DFT results

DFT (PBEsol) predicts that CeZrSbO6 in P312 has a density ρ of 5.915 g/cm3, an average nearest-neighbor distance of 2.070 Å, a cell length a of 5.414 Å, a unit-cell edge length c of 4.966 Å and an average distance from the Ce site to its 6 nearest neighbors of 2.383 Å.